Simulation summary

* Y2PdAl [#123]: r2SCAN meta-GGA interband part of Im ε(ω) at a photon energy of 0.5 eV 62, interband part of Im ε(ω) at a photon energy of 0.75 eV 43, interband part of Im ε(ω) at a photon energy of 1 eV 35, interband part of Im ε(ω) at a photon energy of 1.25 eV 25, interband part of Im ε(ω) at a photon energy of 1.5 eV 21, interband part of Im ε(ω) at a photon energy of 2 eV 17
* Sc2AgAu2Zn3 [#115]: r2SCAN meta-GGA interband part of Im ε(ω) at a photon energy of 3 eV 9.8, interband part of Im ε(ω) at a photon energy of 5 eV 9.5
* Mg8PtAg2 [#12]: r2SCAN meta-GGA interband part of Im ε(ω) at a photon energy of 3 eV 6.5, interband part of Im ε(ω) at a photon energy of 5 eV 1.9
* Ba3Cu2In9 [#71]: r2SCAN meta-GGA interband part of Im ε(ω) at a photon energy of 3 eV 12, interband part of Im ε(ω) at a photon energy of 5 eV 4.4
* MgBi [#12]: r2SCAN+rVV10 interband part of Im ε(ω) at a photon energy of 0.5 eV 12, interband part of Im ε(ω) at a photon energy of 0.75 eV 8.7, interband part of Im ε(ω) at a photon energy of 1 eV 5.7, interband part of Im ε(ω) at a photon energy of 1.25 eV 5.8, interband part of Im ε(ω) at a photon energy of 1.5 eV 11, interband part of Im ε(ω) at a photon energy of 2 eV 6.8
* La2Ni4Ga3Ge [#115]: r2SCAN meta-GGA interband part of Im ε(ω) at a photon energy of 0.5 eV 97, interband part of Im ε(ω) at a photon energy of 0.75 eV 59, interband part of Im ε(ω) at a photon energy of 1 eV 36, interband part of Im ε(ω) at a photon energy of 1.25 eV 22, interband part of Im ε(ω) at a photon energy of 1.5 eV 19, interband part of Im ε(ω) at a photon energy of 2 eV 15
* Li3HoSb2 [P-3m1]: r2SCAN meta-GGA interband part of Im ε(ω) at a photon energy of 3 eV 14, interband part of Im ε(ω) at a photon energy of 5 eV 11
* Ag2Ga2Bi [#127]: r2SCAN meta-GGA interband part of Im ε(ω) at a photon energy of 3 eV 9.4, interband part of Im ε(ω) at a photon energy of 5 eV 3.2
* La2Ir3AgSn4 [#115]: r2SCAN meta-GGA interband part of Im ε(ω) at a photon energy of 3 eV 8.8, interband part of Im ε(ω) at a photon energy of 5 eV 8.5
* Zr2Co2Pt [P4/mbm]: r2SCAN meta-GGA interband part of Im ε(ω) at a photon energy of 3 eV 17, interband part of Im ε(ω) at a photon energy of 5 eV 9.9
* Nb2Ni3Rh3 [#47]: r2SCAN meta-GGA interband part of Im ε(ω) at a photon energy of 3 eV 33, interband part of Im ε(ω) at a photon energy of 5 eV 7.9
* Cu3Ag [#47]: r2SCAN meta-GGA interband part of Im ε(ω) at a photon energy of 3 eV 5.9, interband part of Im ε(ω) at a photon energy of 5 eV 5.0
* Ti2S3 (titanium(III) sulfide) [#163]: r2SCAN meta-GGA interband part of Im ε(ω) at a photon energy of 3 eV 7.2, interband part of Im ε(ω) at a photon energy of 5 eV 8.2
* ZrRh2Pt [#123]: r2SCAN meta-GGA interband part of Im ε(ω) at a photon energy of 3 eV 29, interband part of Im ε(ω) at a photon energy of 5 eV 9.6
* In3GaSn2 [#65]: r2SCAN meta-GGA interband part of Im ε(ω) at a photon energy of 3 eV 9.2, interband part of Im ε(ω) at a photon energy of 5 eV 1.9
* MgHf5N6 [#12]: r2SCAN meta-GGA interband part of Im ε(ω) at a photon energy of 0.5 eV 2.9, interband part of Im ε(ω) at a photon energy of 0.75 eV 22, interband part of Im ε(ω) at a photon energy of 1 eV 36, interband part of Im ε(ω) at a photon energy of 1.25 eV 33, interband part of Im ε(ω) at a photon energy of 1.5 eV 13, interband part of Im ε(ω) at a photon energy of 2 eV 3.7
* NaBaAs2 [#62]: r2SCAN+rVV10 interband part of Im ε(ω) at a photon energy of 3 eV 11, interband part of Im ε(ω) at a photon energy of 5 eV 7.7
* BaPtAl2 [#166]: r2SCAN meta-GGA interband part of Im ε(ω) at a photon energy of 3 eV 4.3, interband part of Im ε(ω) at a photon energy of 5 eV 6.5
* HfTaFe2 [#123]: r2SCAN meta-GGA interband part of Im ε(ω) at a photon energy of 3 eV 20, interband part of Im ε(ω) at a photon energy of 5 eV 13
* MnNiIr2 [#123]: r2SCAN meta-GGA interband part of Im ε(ω) at a photon energy of 0.5 eV 87, interband part of Im ε(ω) at a photon energy of 0.75 eV 75, interband part of Im ε(ω) at a photon energy of 1 eV 53, interband part of Im ε(ω) at a photon energy of 1.25 eV 39, interband part of Im ε(ω) at a photon energy of 1.5 eV 37, interband part of Im ε(ω) at a photon energy of 2 eV 34
* MgRhCu2 [#119]: r2SCAN meta-GGA interband part of Im ε(ω) at a photon energy of 3 eV 12, interband part of Im ε(ω) at a photon energy of 5 eV 6.0
* Y3Ag4Si4 [#71]: r2SCAN meta-GGA interband part of Im ε(ω) at a photon energy of 0.5 eV 36, interband part of Im ε(ω) at a photon energy of 0.75 eV 18, interband part of Im ε(ω) at a photon energy of 1 eV 15, interband part of Im ε(ω) at a photon energy of 1.25 eV 15, interband part of Im ε(ω) at a photon energy of 1.5 eV 15, interband part of Im ε(ω) at a photon energy of 2 eV 18
* MgHfZr2 [P4/mmm]: r2SCAN meta-GGA interband part of Im ε(ω) at a photon energy of 3 eV 13, interband part of Im ε(ω) at a photon energy of 5 eV 7.0
* Hf7Co2Sn2 [#44]: r2SCAN meta-GGA interband part of Im ε(ω) at a photon energy of 0.5 eV 49, interband part of Im ε(ω) at a photon energy of 0.75 eV 35, interband part of Im ε(ω) at a photon energy of 1 eV 28, interband part of Im ε(ω) at a photon energy of 1.25 eV 24, interband part of Im ε(ω) at a photon energy of 1.5 eV 24, interband part of Im ε(ω) at a photon energy of 2 eV 19